According to PBE+D3(BJ), ZrPtS4 in P2/m (+1.5% uniaxial strain along [010]) has a longest distance from Zr to its first shell of neighbours of 2.561 Å and a mean transverse strain of -0.472 %.
At the PBE level, β-zirconium molybdate (under uniaxial strain of -2% in the [100] direction) shows a longest distance from Zr to its first shell of neighbours of 2.324 Å and a mean transverse strain of 1.095 %.